## substitutional O on the S site in a freestanding puckered GeS monolayer
rev-vdW-DF2 results
remark: a lower bound, as the guest's own compounds aren't counted; not checked against measurements
neutral-state formation energy, Ge-rich, relative to O2 gas for O: -1.97 eV
neutral-state formation energy, S-rich, relative to O2 gas for O: -1.51 eV

## (0001)-oriented alpha-quartz SiO2 substrate with 9.7 geminal surface hydroxyls per nm², ordered monolayer of the silanetriol C6H8O3Si (O-H* + R-Si(OH)3 → O-Si(OH)2R* + H2O, R = phenyl), coverage 3.25 molecules nm⁻², 2 per surface cell
r2SCAN+rVV10 on rev-vdW-DF2 geometries results
remark: not checked against measurements; the silanes aren't cross-linked
grafting energy per molecule from the vapour onto the ungrafted surface (favourable when negative): -0.72 eV

## Si(100)-(2×1), with one H on each dimer atom, etch step (*Si)2(*SiH)SiCl + Cl2(g) → (*Si)2SiCl2 + *SiHCl (Cl2 breaking the Si-Si dimer bond), 1.18 nm² cell
transition-state theory on HSE06-D3(BJ)//r2SCAN+rVV10 results
remark: r2SCAN+rVV10 missed its lab check on barriers; a lower path may exist
log10 of the rate in s⁻¹ at which a free site reacts over the barrier with the gas at 1 Torr, 25 °C: -2.8
log10 of the rate in s⁻¹ at which a free site reacts over the barrier with the gas at 1 Torr, 250 °C: -0.4
log10 of the rate in s⁻¹ at which a free site reacts over the barrier with the gas at 1 Torr, 600 °C: 1.0
base-10 logarithm of the forward rate constant in s⁻¹ at 25 °C, with the adsorbed state as the initial state: 2.5
base-10 logarithm of the forward rate constant in s⁻¹ at 250 °C, with the adsorbed state as the initial state: 6.7
base-10 logarithm of the forward rate constant in s⁻¹ at 600 °C, with the adsorbed state as the initial state: 8.9

## clean Ru(0001) surface, MoO2Cl2 adsorbed on a full inhibitor layer of (dimethylamino)trimethylsilane (bound by SiMe3(NMe2) → SiC5H14N* + ½ H2; 1.9 per nm²), A = 1.57 nm² per cell
transition-state theory on r2SCAN+rVV10 results
remark: not checked against measurements; it binds more strongly between the inhibitors; with estimated vibrations
Arrhenius Ea for molecular desorption at 400 °C: 1.19 eV
log10 of the attempt frequency for molecular desorption in s⁻¹ at 400 °C: 17.4
log10(k_des/s⁻¹) for molecular desorption at 250 °C: 5.9
log10(k_des/s⁻¹) for molecular desorption at 400 °C: 8.5
log10(k_des/s⁻¹) for molecular desorption at 550 °C: 10.1

## a-InGaZnO4, Zn atom (bonded to 4 O; 2.51 Å from the defect) at interstitial H (charge +1; as a hydroxyl; nearest metals Ga at 2.5 Å, Zn at 2.5 Å, Zn at 2.5 Å, Zn at 2.6 Å and Ga at 3.0 Å)
r²SCAN results
remark: not checked against measurements; a learned potential made the glass; without the cell's charged background, about 0.2 eV higher per unit of positive charge; with the core hole its sign may differ
initial-state ΔBE(Zn 1s) vs. the Zn mean in the defect-free film: 0.38 eV
initial-state Zn 1s core-level shift (CLS) from the same atom's binding energy in the pristine structure: 0.56 eV

## amorphous 2:2:1 indium-gallium-zinc oxide, In atom (bonded to 6 O; 2.86 Å from the defect) at interstitial H (charge +1; as a hydroxyl; nearest metals Ga at 2.4 Å, Zn at 2.5 Å, Ga at 2.5 Å, Ga at 2.8 Å and In at 2.9 Å)
LAK on r2SCAN geometries results
remark: such values missed their lab check, which had only other elements; a learned potential made the glass; includes a lasting rearrangement of the glass
nuclear quadrupole interaction constant C_Q(¹¹⁵In): 214 MHz

## amorphous HfO2 surface with an OH density of 6.7 nm⁻², reaction C2H3O2* + H2 → AcOH + H* at a full inhibitor layer of acetic acid (bound by AcOH + OH* → C2H3O2* + H2O; 6.7 per nm²), A = 1.19 nm² per cell
HSE06-D3(BJ)//r2SCAN+rVV10 results
remark: r2SCAN+rVV10 missed its lab check on layers' densities and losses; an approximate top, which may be no true saddle; an unconfirmed saddle; one patch of a glass that a learned potential made
activation energy from the adsorbed state: 1.94 eV
apparent activation energy relative to the separated reactants: 1.83 eV

## reaction Mo(N(CH3)2)4(g) + 2 BH3(g) → Mo(s) + 2 BH2N(CH3)2(g) + 2 CH2NH(g) + 2 CH4(g)
ωB97M-V with measured sublimation enthalpies results
remark: this method missed its lab check
ΔH_rxn(298 K): -4.95 eV

## clean (0001) face of Al2O3 in the alpha phase, surface Al atom (bonded to 3 O, and to Se of the adsorbate; 0.6 Å above the adsorbate-free surface's top heavy atom) beside reacted H2Se (split into HSe (on Al) and H (on O)), surface concentration Γ = 0.73 nm⁻²
PBEsol ΔSCF on r2SCAN+rVV10 geometries results
remark: its lab check passed, but had no case like this; its calibration, in a metal, may not carry over; other products may be lower
Al 2p3/2 core-level binding energy (CLBE, from the surface's pre-adsorption vacuum level, aligned to one measured peak): 78.26 eV

## amorphous 5:1:6 indium-gallium-zinc oxide, In atom (bonded to 6 O at 2.06 to 2.28 Å), defect-free quenched configuration #1
HSE06 on r2SCAN geometries results
remark: such values missed their lab check, which had only other elements; a learned potential made the glass
nuclear quadrupole interaction constant C_Q(¹¹⁵In): 184 MHz

## N on O's site in amorphous In-Zn oxide (In:Zn = 1:2), at an O site originally bonded to Zn at 1.88 Å, In at 2.03 Å, In at 2.05 Å
r²SCAN results
remark: a learned potential made the glass; not checked against measurements, and a related check on crystals missed; one site in one model
(-1/+1) transition level above the valence band: 0.31 eV

## Al(C2H5)Cl(a) → AlCl(a) + C2H5(a), Al3Sc(111), Al/Sc termination
r2SCAN+rVV10//rev-vdW-DF2 results
remark: this method puts whole depositions too far uphill
energy change of the surface reaction, each species adsorbed on its own: 0.20 eV